Simulation summary

r²SCAN predicts that monoclinic La5Co (C2/m) has a calculated energy band gap of 0.00 eV. r2SCAN with spin–orbit coupling predicts that hexagonal Ba2Be2O(BO3)2 (P-6c2) has a SOC-corrected r2SCAN band gap of 4.43 eV. r²SCAN predicts that cubic Na6InCl8 (Fm-3m) has an E_f of -1.88 eV per atom. HSE06 predicts that RbCdRuCl6 (C2) has a calculated direct band gap of 2.08 eV. r²SCAN gives rhombohedral NaSc2PaO6 (R3) an E above hull of 89 meV/atom, a cohesive energy of the solid of 6.77 eV per atom, a density ρ of 5.59 g/cm3 and a formation energy with SOC of -3.521 eV per atom. r²SCAN predicts that rhombohedral Mg2InN (R-3m) has a ρλ along the worst axis of 71.3 ×10⁻¹⁶ Ω m². r²SCAN predicts that monoclinic AgHgGe2O6 (C2/c) has a shortest Ge–O bond length of 1.75 Å, a shortest Hg–O bond length of 2.06 Å and a shortest Ag–O bond length of 2.09 Å. r²SCAN gives monoclinic Ca2FeGe2 (C2/m) a mean Bader charge on calcium atoms of 1.35 e, a mean Bader charge on iron atoms of 0.00 e and a mean Bader charge on germanium atoms of -1.35 e. HSE06 predicts that Rb2CaP4O12 (I-4) has a calculated energy band gap of 7.62 eV. r2SCAN+rVV10 gives monoclinic Tl2NdSmS4 (P2/m) an energy separation between the two highest valence bands of 0.65 eV. r²SCAN gives tetragonal MgCuAu14 (P4/mmm) a Cu 3d projected DOS at the Fermi level (states/eV per Cu atom) of 0.076 and an Au 5d projected DOS at the Fermi level (states/eV per Au atom) of 0.083. r²SCAN predicts that tetragonal Mg2Pd9Au (P4/mmm) has an average volume per atom of 15.3 Å³/atom. r2SCAN+rVV10 predicts that monoclinic AlTeS3 (P21/c) has a bulk modulus of 21.7 GPa. HSE06 gives Cs3VBr6 (R-3c) a calculated direct band gap of 2.89 eV. r²SCAN predicts that hexagonal Sc4AuC2S (P-6m2) has a stiffness coefficient c11 of 226 GPa, a stiffness coefficient c12 of 71.8 GPa, a stiffness coefficient c13 of 73.4 GPa, a stiffness coefficient c33 of 205 GPa and a stiffness coefficient c44 of 53.0 GPa. r²SCAN predicts that Sr2AlSnS5 (Cmc21) has a DOS at the Fermi level (SOC included) of 0.30 per eV per atom. r2SCAN+rVV10 predicts that monoclinic Tl3PuSb2Te6 (C2/m) has a Tl 6s electron count per atom (filled states) of 1.9, a DOS-weighted average of E − E_VBM over occupied Tl 6s states of -5.02 eV, a Tl 6p electron count per atom (filled states) of 1.1, a Pu 6d electron count per atom (filled states) of 2.1, a Pu 5f electron count per atom (filled states) of 5.4 and a DOS-weighted average of E − E_VBM over occupied Pu 5f states of -0.89 eV. r²SCAN predicts that tetragonal Ti12CuGa3 (P4/mmm) has a shortest Ti–Cu bond length of 2.81 Å, a Ti–Ti nearest-neighbor distance of 2.81 Å and a shortest Ti–Ga bond length of 2.82 Å. r²SCAN gives trigonal Cs3RbCd2F9 (P-3m1) a shortest Cd–F bond length of 2.14 Å, a shortest Rb–F bond length of 2.61 Å and a shortest Cs–F bond length of 3.18 Å. r²SCAN predicts that tetragonal CaFeCoP2 (I-4m2) has a stiffness coefficient c11 of 273 GPa, a stiffness coefficient c12 of 79.7 GPa, a stiffness coefficient c13 of 58.0 GPa, a stiffness coefficient c33 of 69.2 GPa, a stiffness coefficient c44 of 52.2 GPa and a stiffness coefficient c66 of 122 GPa. r²SCAN predicts that orthorhombic CaLaPt2Zn4 (Amm2) has a volume-normalized absorption cross section of a small nanosphere in water (400–700 nm) of 19 μm²/μm³ and a volume-normalized absorption cross section of a small nanosphere in water (700–1350 nm) of 5.2 μm²/μm³. r²SCAN gives hexagonal ScAg4Sn (P6/mmm) a bare conduction-electron plasma energy Ep of 4.49 eV, a minimum principal-axis bare plasma energy ħω_p,min of 4.03 eV, a lowest bulk plasmon energy of 9.81 eV, a localised surface plasmon Q factor (−ε1/ε2) for 633 nm light of 0.46, a solar absorptance of an opaque sample of 37 % and a fraction of daylight transmitted by a 10-nm-thick film of 28 %. r2SCAN+U gives orthorhombic lithium iron phosphate (Cmcm) a stiffness coefficient c11 of 199 GPa, a stiffness coefficient c12 of 74.5 GPa, a stiffness coefficient c13 of 73.1 GPa, a stiffness coefficient c22 of 229 GPa, a stiffness coefficient c23 of 87.7 GPa and a stiffness coefficient c33 of 169 GPa. r²SCAN predicts that tetragonal Ti2MnGe2 (P4/mbm) has a Ge–Ge nearest-neighbor distance of 2.49 Å, a shortest Mn–Ge bond length of 2.54 Å and a shortest Ti–Ge bond length of 2.57 Å. r²SCAN gives tetragonal Tl2UF8 (I4/mmm) a calculated energy band gap of 2.03 eV. r²SCAN gives the 121Sb Mössbauer spectrum of KSb4O6I (P6/mmm) a Sb Mössbauer isomer shift with respect to InSb of -2.24 mm/s, an e²qQ for Sb of 13.44 mm/s, a main component Vzz of the EFG tensor at Sb of -30.6 ×10²¹ V/m² and a η of the EFG at Sb of 0.00. r²SCAN gives orthorhombic MoCrRh4 (Amm2) a Mo 4d electron count per atom (filled states) of 5.1, an occupied Mo 4d band center relative to the Fermi level of -2.95 eV, a Cr 3d electron count per atom (filled states) of 4.9, an occupied Cr 3d band center relative to the Fermi level of -2.18 eV, a Rh 4d electron count per atom (filled states) of 8.2 and an occupied Rh 4d band center relative to the Fermi level of -3.06 eV. r2SCAN+rVV10 gives trigonal Li2TeCl6 (P-31m) a pressure coefficient of the band gap dE_g/dP of -111 meV/GPa, a calculated ∂Eg/∂(ln V) of 1.74 eV, a calculated aV (lowest direct gap) of 1.74 eV and a bulk modulus of 15.7 GPa. r²SCAN gives orthorhombic RuAu5Zn6 (Cmmm) a mean Bader charge on ruthenium atoms of -0.34 e, a mean Bader charge on gold atoms of -0.58 e and a mean Bader charge on zinc atoms of 0.54 e. r2SCAN+U shifted to the HSE06 gap gives monoclinic Na3FeO3 (Cc) a zero-frequency electronic refractive index of 1.73, an electronic contribution to the dielectric constant of 2.98, a real part of the complex refractive index at 589 nm of 1.78, a double refraction at long wavelengths of 0.021, an optical birefringence at 589 nm of 0.024 and an Abbe value of 20. r²SCAN predicts that orthorhombic HfTi2IrAu2Al3 (Amm2) has an ε″ (interband, 3 eV) of 13 and an ε″ (interband, 5 eV) of 8.9. r²SCAN predicts that hexagonal MgNi6As3P (P-6m2) has a DOS at EF of 0.52 per eV per atom.